Calculated properties

Formula & Symmetry & System & observed & Theory & Calculated band gap [eV] \\
\hline
Ir3 O8 Sn1 & No. 71 & - & - & DFT (PBEsol) & 0.00 \\
rock-salt BaS & Fm-3m & +2.4% biaxial strain in the (111) plane & unstrained BaS (rock salt, Fm-3m): band gap = 3.8 eV (indirect) & HSE06 hybrid DFT & 3.07 \\
As3 Ga3 In1 Sb1 & No. 160 & - & - & WC & 0.00 \\
Al1 Ir1 Lu1 & No. 189 & (0001) biaxial strain, ε∥ = -3.6%, ε⊥ = 0 & - & DFT (PBEsol) & 0.00 \\
Ga2 Ge1 P4 Sn1 & No. 42 & - & - & DFT (PBEsol) & 0.00 \\
Sn2Pb2SSe3 & P3m1 & - & - & GW (G₀W₀@HSE06) & 1.44 \\
Ag1 Cu2 Ga1 Te4 & No. 42 & - & - & HSE06 hybrid DFT & 0.00 \\
N4 Ti3 Y1 & No. 194 & using the YHf₃N₄ cell parameters & - & PBEsol+DMFT & 0.00 \\
C₅H₄N₂O₃Se₂ & No. 2 & - & - & HSE06+D3 & 3.16 \\
Ge3 Se2 Sn1 Te2 & No. 160 & [11̄00] axis strained uniaxially by -1.5% & - & DFT-LDA & 0.27 \\
Al1 Se2 & No. 2 & using the AlS₂ cell parameters & - & HSE06+D3 & 1.59 \\
In3 Mn2 Pt1 & No. 123 & using the Mn₂NiIn₃ cell parameters & - & PBEsol+DMFT & 0.00 \\